{"compound": "Ag2MgTiS4", "space_group": "I-4", "method": "r2SCAN shifted to the HSE06 gap", "calculated excess of the optical onset over the energy gap [eV]": 0.39, "threshold energy for direct absorption of 10 per micrometer [eV]": 2.89, "linear absorption coefficient (direct transitions, 589 nm) [per μm]": 0.00, "ideal solar cell efficiency η (thickness L = 0.5 μm, direct absorption) [%]": 6.2}
{"compound": "Ti5Ge2Sb", "space_group": "I4/mcm", "method": "r2SCAN", "mean atoms-in-molecules (AIM) basin volume for Ti [Å³]": 12.5, "mean atoms-in-molecules (AIM) basin volume for Ge [Å³]": 21.6, "mean atoms-in-molecules (AIM) basin volume for Sb [Å³]": 29.0}
{"compound": "K4Sr2SnP4", "space_group": "Cc", "method": "HSE06", "calculated VBM–CBM gap [eV]": 1.58}
{"compound": "C11H12ClN3S2", "space_group": "P-1", "method": "r2SCAN+rVV10", "elastic tensor component C11 [GPa]": 24.7, "elastic tensor component C12 [GPa]": 9.9, "elastic tensor component C13 [GPa]": 9.1, "elastic tensor component C22 [GPa]": 21.0, "elastic tensor component C23 [GPa]": 10.9, "elastic tensor component C33 [GPa]": 18.7}
{"compound": "InNb4Te4Se4", "space_group": "R3m", "method": "r2SCAN+rVV10", "elastic tensor component C11 [GPa]": 87.3, "elastic tensor component C12 [GPa]": 48.1, "elastic tensor component C13 [GPa]": 33.0, "elastic tensor component C33 [GPa]": 108, "elastic tensor component C44 [GPa]": 10.9, "elastic tensor component C14 [GPa]": -4.3}
{"compound": "RaCoO3", "space_group": "P63/mmc", "method": "r2SCAN+U", "valence-band hole effective mass within the ab plane [m_e]": 1.9, "hole effective mass along [001] [m_e]": 3.5}
{"compound": "CrRuRhGa", "space_group": "F-43m", "method": "r2SCAN", "mean atoms-in-molecules (AIM) basin volume for Cr [Å³]": 9.5, "mean atoms-in-molecules (AIM) basin volume for Ru [Å³]": 16.4, "mean atoms-in-molecules (AIM) basin volume for Rh [Å³]": 16.5, "mean atoms-in-molecules (AIM) basin volume for Ga [Å³]": 11.0}
{"compound": "Co3Ir5", "space_group": "C2/c", "method": "r2SCAN", "shear modulus G [GPa]": 137, "Young's modulus [GPa]": 356, "Poisson's ratio σ": 0.30, "calculated density [g/cm³]": 18, "bulk modulus [GPa]": 295, "universal anisotropic index": 0.09}
{"compound": "Ni(CH3O2N2)2·2H2O", "space_group": "C2/c", "method": "r2SCAN+U+rVV10 shifted to the HSE06 gap", "b-axis refractive index at 589 nm": 1.53, "refractive index at 589 nm normal to the ab plane": 1.63, "refractive index for 589 nm light polarised parallel to the a-axis": 1.70}
{"compound": "ThVO4Br", "space_group": "C2/m", "method": "r2SCAN", "volume [Å^3/atom]": 17.9}
{"compound": "CrPSe2S2", "space_group": "C2/m", "method": "r2SCAN+rVV10", "elastic tensor component C46 [GPa]": 1.0}
{"compound": "Ca3Cu11", "space_group": "Immm", "method": "r2SCAN", "absorption cross section per unit volume of a small sphere in water from 400 to 700 nm [μm²/μm³]": 26, "absorption cross section per unit volume of a small sphere in water from 700 to 1350 nm [μm²/μm³]": 4.3}
{"compound": "V2P5O16", "space_group": "P2/c", "method": "r2SCAN+U", "elastic tensor component C44 [GPa]": 29.4, "elastic tensor component C55 [GPa]": 40.6, "elastic tensor component C66 [GPa]": 30.5, "elastic tensor component C15 [GPa]": -1.8, "elastic tensor component C25 [GPa]": -7.8, "elastic tensor component C35 [GPa]": 3.1}
{"compound": "bismuth(III) selenite", "space_group": "P21/c", "method": "r2SCAN shifted to the HSE06 gap", "threshold energy for direct absorption of 1 per micrometer [eV]": 4.87, "calculated excess of the optical onset over the energy gap [eV]": 0.09, "threshold energy for direct absorption of 10 per micrometer [eV]": 5.10, "linear absorption coefficient (direct transitions, 589 nm) [per μm]": 0.00, "ideal solar cell efficiency η (thickness L = 0.5 μm, direct absorption) [%]": 0.0}
{"compound": "Rh2GaP", "space_group": "P21/c", "method": "r2SCAN", "g(EF) [per eV per atom]": 0.34}
{"compound": "VCuSb", "space_group": "I4/mmm", "method": "r2SCAN", "highest spin moment in any atom-centred sphere [Bohr magnetons]": 1.47, "avg. spin splitting (VBM − 1 eV to VBM) [eV]": 0.113, "avg. spin splitting (CBM to CBM + 1 eV) [eV]": 0.12, "highest degree of spin polarisation of an electric current [%]": 24, "stabilization energy of the best altermagnetic state over the best competing magnetic state [meV per magnetic atom]": 1.2}
{"compound": "Lu2Cr2C3", "space_group": "C2/m", "method": "r2SCAN", "mean atoms-in-molecules (AIM) basin volume for Lu [Å³]": 13.7, "mean atoms-in-molecules (AIM) basin volume for Cr [Å³]": 10.6, "mean atoms-in-molecules (AIM) basin volume for C [Å³]": 13.4}
{"compound": "Na2RuH6", "space_group": "Cmcm", "method": "r2SCAN", "electron effective mass m* [m_e]": 0.67}
{"compound": "Ta5Nb4Ru", "space_group": "P4/mmm", "method": "r2SCAN", "nearest-neighbour Ta–Ru distance [Å]": 2.78, "nearest-neighbour Ta–Nb distance [Å]": 2.83}
{"compound": "Pd5PtAs", "space_group": "P4/mmm", "method": "r2SCAN", "interband ε2 at 0.5 eV": 90, "interband ε2 at 0.75 eV": 61, "interband ε2 at 1 eV": 41, "interband ε2 at 1.25 eV": 27, "interband ε2 at 1.5 eV": 23, "interband ε2 at 2 eV": 18}
{"compound": "MgHf3Pd4", "space_group": "P4/mmm", "method": "r2SCAN", "calculated band gap in the presence of spin-orbit coupling [eV]": 0.00}
{"compound": "RbK5Br6", "space_group": "C2/m", "method": "r2SCAN+rVV10", "elastic tensor component C11 [GPa]": 28.7, "elastic tensor component C12 [GPa]": 9.1, "elastic tensor component C13 [GPa]": 14.1, "elastic tensor component C22 [GPa]": 28.7, "elastic tensor component C23 [GPa]": 14.0, "elastic tensor component C33 [GPa]": 23.6}
{"compound": "AuZn2", "space_group": "Cmcm", "method": "r2SCAN", "intraband plasma frequency [eV]": 8.20, "Fermi velocity vF (rms) [×10⁵ m/s]": 12.9, "ρλ [×10⁻¹⁶ Ω m²]": 9.63, "minimum plasma energy ħω_p [eV]": 7.64, "maximum plasma frequency [eV]": 8.66, "best-axis ρλ [×10⁻¹⁶ Ω m²]": 8.76}
{"compound": "SrCo4Si6", "space_group": "I-42m", "method": "r2SCAN", "Co 3d orbital occupancy per atom": 8.1, "cobalt 3d band centre (filled states only, Fermi level at zero) [eV]": -2.39, "Si 3p orbital occupancy per atom": 2.8, "silicon 3p band centre (filled states only, Fermi level at zero) [eV]": -4.01}
{"compound": "Mg2Rh5Si2As", "space_group": "P4/mbm", "method": "r2SCAN", "Vzz(As) [×10²¹ V/m²]": -0.44, "asymmetry parameter η of the As EFG tensor": 0.00, "modulus of the arsenic nuclear quadrupole coupling e²Qq/h [MHz]": 3.34, "highest ν_NQR(As) [MHz]": 1.67}
{"compound": "Hf2GaC", "space_group": "R3m", "method": "r2SCAN", "absorption cross section per unit volume of a small sphere in water from 400 to 700 nm [μm²/μm³]": 16, "absorption cross section per unit volume of a small sphere in water from 700 to 1350 nm [μm²/μm³]": 6.7}
{"compound": "Gd2WO6", "space_group": "P2/c", "method": "r2SCAN", "electron effective mass m* [m_e]": 5.60}
{"compound": "MnPd6Cu2", "space_group": "C2/m", "method": "r2SCAN", "modulus of the copper nuclear quadrupole coupling e²Qq/h [MHz]": 2.08, "highest ν_NQR(Cu) [MHz]": 1.13}
{"compound": "C16H22O14P4Pr2", "space_group": "P-1", "method": "r2SCAN+rVV10 shifted to the HSE06 gap", "n(589 nm) at 47° from the b axis": 1.63, "refractive index at 589 nm for light polarized at 25° to a": 1.78, "refractive index (589 nm, 39° from c)": 1.86}
{"compound": "Ta4CoSi", "space_group": "I422", "method": "r2SCAN", "volume scaling exponent of the magnetic moment": 10.7, "bulk modulus [GPa]": 227}
{"compound": "Tl3Cr2O8", "space_group": "R-3m", "method": "r2SCAN+rVV10", "valence-band hole effective mass within the ab plane [m_e]": 4.7, "hole effective mass along [001] [m_e]": 17}
{"compound": "indium metal", "space_group": "P4132", "method": "r2SCAN", "interband ε2 at 0.5 eV": 303, "interband ε2 at 0.75 eV": 153, "interband ε2 at 1 eV": 79, "interband ε2 at 1.25 eV": 49, "interband ε2 at 1.5 eV": 32, "interband ε2 at 2 eV": 16}